Simulation summary

Sb2Te5, neutral Te vacancy (3-fold site) in a sheet, 35-atom cell by r2SCAN (remark: doubtful) => electron affinity 4.28 eV
GeK2MgSe4, (100)-oriented slab, around 12 Å in thickness, indices relative to the ordered structure's axes, outermost Se exchanged for S by PBEsol => electron affinity 3.46 eV
aluminium chloride, 2D sheet by mBEEF => electron affinity 2.13 eV
CrLiSe2, (11-20)-oriented slab, ~7 Å thick ({110} of the parent cubic lattice), outermost Li replaced by Cu by HSE06 (remark: doubtful) => electron affinity 4.77 eV